Computed values

Within DFT (PBEsol), Ga2AlP3 in Cm is found to have an enthalpy of formation of -0.5 eV atom⁻¹.
Within DFT (PBEsol), Sc5AlN6 in P2/m is found to have an enthalpy of formation of -1.9 eV atom⁻¹.
LaLuAl2O6 in I-42m was studied in DFT (PBEsol), where its enthalpy of formation equals -3.3 eV atom⁻¹.
An ultrathin sheet of HfPtSe2Te2 was studied in r2SCAN meta-GGA, where its enthalpy of formation equals -0.8 eV atom⁻¹.
Within DFT (PBEsol), TaS2 in Pnnm is found to have an enthalpy of formation of -1.0 eV atom⁻¹. In experiments on TaS2 (hexagonal), the formation enthalpy is -354 kJ/mol, or -1.223 eV/atom (298 K).
Within PET-OMat-S (machine-learned potential), Sc2Nb2AuAg in P-1 (P-1 site ordering) is found to have an enthalpy of formation of -0.1 eV atom⁻¹.
Within PBE+D3(BJ), In4SeS3 in P3m1 is found to have an enthalpy of formation of -0.6 eV atom⁻¹.
Within DFT (PBE), Sn3P4 in P63/m is found to have an enthalpy of formation of 0.2 eV atom⁻¹.
ZrPtS2Se2 in P2/m was studied in PBE+D3(BJ), where its enthalpy of formation equals -0.9 eV atom⁻¹.
Within DFT (PBE), RuCu3 in Fm-3m is found to have an enthalpy of formation of 0.3 eV atom⁻¹.
Ta2NbTiSi4 in Pmm2 was studied in optB88-vdW (remark: doubtful: it includes the strain energy of another functional's geometry), where its enthalpy of formation equals -0.2 eV atom⁻¹.
Within DFT (PBE), Nb5Sn3 in I4/mcm is found to have an enthalpy of formation of -0.1 eV atom⁻¹.
Within PET-MAD-S 1.6+D3(BJ) (machine-learned potential), B4N3Sb in P-6m2 (remark: doubtful: it relaxed to a cell whose proportions differ from the given one's by over 8%) is found to have an enthalpy of formation of 1.2 eV atom⁻¹.
Within PET-OMAD-S (machine-learned potential), PdAuIn8 in C222 is found to have an enthalpy of formation of -0.2 eV atom⁻¹.
TlGa2P3 in I-4m2 was studied in DFT-LDA, where its enthalpy of formation equals -0.2 eV atom⁻¹.
Within PET-MAD-S 1.6 (machine-learned potential), La2SnN2S2 in P-6m2 is found to have an enthalpy of formation of -1.0 eV atom⁻¹.